Calculated properties

BaSrLa2Co4O10 in I4/mmm by r2SCAN meta-GGA (remark: doubtful: the cells may be in different spin or electronic states, so their differences needn't come from the stated change) → mean atomic volume 13.1 Å3/atom
InSbTe3 in P2/m by r2SCAN+D3(BJ) → mean atomic volume 31.9 Å3/atom